Computed values

alpha-Al₂O₃ (R3̄c), Zn_{Al}-Cuᵢ, charge +1, spin 1/2, about C1 symmetry, nucleus: Zn with 6 O at 1.93 to 2.13 Å and 1 Cu at 2.18 Å, part of the defect, 2.18 Å from the atom with the most spin
functional: hybrid DFT (HSE06)
remark: the isotropic part lacks core polarization
isotropic part of the zinc-67 hyperfine coupling: -6.45 MHz
axial hyperfine parameter b(⁶⁷Zn) (where A∥ = a + 2b): 0.06 MHz

gaseous Pt(CO), name: carbonylplatinum
functional: binary-encounter-Bethe (BEB) theory on G0W0 levels//ωB97X-D3(BJ)
remark: not checked against measurements
Maxwellian EII rate coefficient at kT_e = 2 eV: 5.9e-16 m³/s
Maxwellian EII rate coefficient at kT_e = 3 eV: 3.8e-15 m³/s
Maxwellian EII rate coefficient at kT_e = 5 eV: 2e-14 m³/s
Maxwellian EII rate coefficient at kT_e = 10 eV: 8.6e-14 m³/s

α-cristobalite SiO2(101) with 4.9 single silanols per nm², reaction O-ZnMe* + H → O-Zn(CH2)* + H2 (hydrogen abstraction by a radical; following O-H* + ZnMe2 → O-ZnMe* + CH4; the grafted Zn is bonded to one O of the surface), 1.63 nm² cell
functional: rev-vdW-DF2//r2SCAN+rVV10
remark: not checked against measurements
activation energy with respect to the adsorbed reactant: 0.15 eV
ETS relative to separated reactants: 0.08 eV
reverse barrier from the adsorbed products: 0.29 eV
overall energy barrier including desorption (largest rise from any state to a later one): 0.15 eV

shorted ferroelectric capacitor with P4mm PbZr₀.₅Ti₀.₅O₃(001) meeting the terminal Ni plane of NiAl(001) at both interfaces, 16 cation planes thick, ending in (Zr,Ti)O2 below and PbO above, ordered alloy, CsCl-type NiAl strained to fit the film, abrupt single-domain model
functional: PBEsol on r2SCAN+rVV10 geometries
remark: not checked against measurements; carriers spilled into the film in r2SCAN+rVV10, so barriers and fields reflect a pinned band edge, not the interface
difference in average electron barrier height of the two interfaces (polarization up minus down): 0.25 eV

Ga-Zn-O in the amorphous phase (Ga:Zn at. ratio 1:2), O atom (bonded to 4 Zn; 2.75 Å from the defect) at an O vacancy holding two H (charge +2; as one H on metal and a hydroxyl; the missing O was bonded to 1 Ga and 3 Zn; nearest metals Ga at 1.7 Å, Zn at 2.3 Å, Zn at 2.8 Å, Zn at 3.0 Å and Zn at 3.4 Å)
functional: DFT (r2SCAN)
remark: such values missed their lab check; a learned potential made the glass
oxygen-17 quadrupolar coupling C_Q: -1.81 MHz
electric-field-gradient (EFG) asymmetry η: 0.38

CoSi₂ (Fm3̄m), Fᵢ, most stable configuration, F chemical potential from HF (reactant) and H₂ (product)
functional: r2SCAN+rVV10 on rescaled r2SCAN geometries
remark: not checked against measurements
E_sol (no ZPE): 2.02 eV
ZPE-corrected solution energy (ZPE from r2SCAN): 1.95 eV

decomposition of surface-bound CHCHCHCHCCH to surface-bound CHCCHCHCHC and hydrogen adatom on Cu(111)
functional: harmonic transition-state theory on optB88-vdW//rev-vdW-DF2
remark: the same calculation in rev-vdW-DF2 missed its lab check on barriers
log10 of the forward rate constant in s⁻¹ at 200 °C: 8.0
log10 of the forward rate constant in s⁻¹ at 300 °C: 8.9
log10 of the forward rate constant in s⁻¹ at 400 °C: 9.6
lg(k_rev/s⁻¹) at 300 °C, site-normalised, unit coverages: 8.0

reaction Si2H6* → 2 SiH3* on Ni/Si-terminated NiSi(010) (axes b < a < c)
functional: harmonic transition-state theory on RPBE//rev-vdW-DF2
common logarithm of the reaction probability per molecule striking the surface from the gas at 300 °C: -3.2

Si₂CN₄ (Aea2), La_{Si}
functional: DFT (r2SCAN)
remark: this charge state isn't settled
shortest La–N bond length, q = -3: 2.20 Å
distance of the La atom from the lattice site, charge -3: 1.09 Å

single W atom adsorbed at the B step edge (triangular microfacet) of Ag(111)
functional: RPBE
remark: the adatom is metastable, as it's lower once it enters or rearranges the surface
adatom energy at the step bottom relative to the terrace: -0.700 eV

Al₃Nb (I4/mmm), vacancy-mediated migration of Cd, substitutional on the Al site, paired with V_Al
functional: optB86b-vdW on r2SCAN geometries
remark: the same calculation in r2SCAN missed its lab check
Q at fixed vacancy concentration: 0.96 eV

CH₃CHCHNCH₃* dissociating to CH₃CCHNCH₃* + H* on Al/Cu-terminated θ-CuAl₂(101)
functional: optB88-vdW//rev-vdW-DF2
remark: the same calculation in rev-vdW-DF2 missed its lab check
forward barrier Ea,fwd, referenced to the adsorbed reactant: 1.01 eV

beta-Ga₂O₃, Br_{O}, charge +2, spin 1/2, on the O site with 3 Ga at a mean 1.91 Å, about C1 symmetry, nucleus: Ga with 6 O at 1.92 to 2.16 Å, 2.16 Å from the atom with the most spin
functional: PBEsol on HSE06 geometries
remark: this charge is never the stable one; the isotropic part lacks core polarization
Fermi contact term for ⁶⁹Ga: -29.0 MHz
Ga-69 dipolar hyperfine constant A_dip (A∥ = A_iso + 2A_dip): 1.55 MHz

bilayer of α-In2Se3-type In2S3 (fourfold side up) on α-In2Se3-type In2S3 (fourfold side down) in AbBcA AcBbA stacking, out-of-plane pressure of 1 GPa, stacking labeled bottom to top, anions in uppercase
functional: r2SCAN+rVV10
remark: not checked against measurements; a layer's own planes slip at some shifts, so it may keep its form only by symmetry
energy (enthalpy) relative to AbBcA BaCcB stacking: 155.94 meV per unit cell
interlayer gap Δz between the interfacial atomic planes: 3.568 Å

a-InGaZnO₄ (low density, 5.53 g/cc), Ga atom (bonded to 4 O; 3.97 Å from the defect) at interstitial H (charge +1; as a hydroxyl; nearest metals In at 2.5 Å, In at 2.6 Å, Ga at 2.9 Å, In at 3.2 Å and In at 3.5 Å)
functional: DFT (r2SCAN)
remark: not checked against measurements; a learned potential made the glass; without the cell's charged background, about 0.2 eV higher per unit of positive charge; with the core hole its sign may differ
Ga 1s XPS binding energy shift (initial-state approximation) referenced to the mean of all Ga sites in the defect-free film: 0.42 eV
ΔEB(Ga 1s, initial state) with respect to the same site in the defect-free cell: -0.03 eV

oxygen vacancy near the a-La₂O₃/a-HfO₂ interface, site with 1 Hf and 3 La neighbors in amorphous La₂O₃, 0.5 Å away from interface 1
functional: hybrid DFT (HSE06)
remark: one site in one model; this method missed its lab check
U_eff = E(q+1) + E(q−1) − 2E(q) at q = 0: 0.61 eV
U_eff = E(q+1) + E(q−1) − 2E(q) at q = -1: 0.27 eV